DFT results

Task: estimate the r2SCAN+rVV10 with HSE06 band edges result for a film of NbGa₃ (112) on Sr₂B₂O₅ (001) (remark: this method failed a lab check: a barrier's change between two metals on one substrate).
Answer: electron barrier 2.39 eV and hole barrier 3.78 eV

Task: estimate the r2SCAN result for Mg3La on ZnO(0001).
Answer: interface energy -7.73 J/m²

Task: estimate the r2SCAN result for a NiSb₂ contact to GaN (101̄0).
Answer: interface energy 1.59 J/m²

Q: What does r2SCAN+rVV10 with HSE06 band edges give for C2/c Lu2SiO5(20-1) on Pnnm CaBr2(010)?
A: The valence offset (film less substrate) is -1.00 eV and the conduction offset (film less substrate) is -0.37 eV.

Q: What does r2SCAN+rVV10 give for the interface between Fe (110) and Ti₂N (101) (remark: this method failed its lab check)?
A: The work of separation is 3.25 J/m², the work of adhesion (at most twice the metal's surface energy) is 3.25 J/m² and the contact angle is 82 degrees.

Q: What does r2SCAN give for Zr₃Mg on amorphous ZrO₂ (remark: a learned potential made the glass; this method failed a lab check: effective work function on HfO₂)?
A: The effective work function is 3.583 eV.

Task: estimate the HSE06 result for the GaP (110)/Ga₂AsP (100) [zincblende (110)] interface, lattice match 3 (remark: this method missed its lab check).
Answer: valence offset (film less substrate) -0.34 eV and conduction offset (film less substrate) 0.11 eV

Q: What does r2SCAN+rVV10 with HSE06 band edges give for a film of Sb₂Te (0001) on Ge₂Sb₂Te₅ (0001) (remark: this method failed a lab check: a barrier's change between two metals on one substrate)?
A: The electron barrier is -0.09 eV and the hole barrier is 0.42 eV.

Q: What does r2SCAN+rVV10 give for the interface between Cu (111) and LiTaO₃ (101̄0)?
A: The spacing is 1.93 Å.

Task: estimate the r2SCAN with HSE06 band edges result for a ScSi contact to Si (110), with Sn segregated at the interface (remark: this method failed its lab check).
Answer: electron barrier 0.45 eV and hole barrier 0.67 eV

Task: estimate the r2SCAN with HSE06 band edges result for ZrRuSi on F-terminated diamond(111) (remark: this method failed its lab check).
Answer: electron barrier 1.30 eV and hole barrier 3.99 eV

Q: What does r2SCAN with hybrid band edges give for the amorphous Y₀.₇Sc₀.₃O₁.₀₉N₀.₂₇/Ge heterojunction (remark: a learned potential made the glass; this method failed its lab check)?
A: The electron barrier is 1.986 eV and the hole barrier is 1.583 eV.